Simulation summary

| Crystal | Symmetry | System | Functional | Result |
|---|---|---|---|---|
| orthorhombic TiMo2Si3 | Amm2 | -0.75% uniaxial strain along [010] | r²SCAN | electronic density of states near the Fermi level (within about 0.2 eV) 0.136 states/eV per atom; elastic strain energy 0.769 meV atom⁻¹; stress along the uniaxial loading direction (positive for tension) -2.394 GPa |
| rhombohedral Pb2CdAs2 | R-3m | on the lattice of CdSn2As2 | rev-vdW-DF2 | electronic density of states near the Fermi level (within about 0.2 eV) 0.268 states/eV per atom |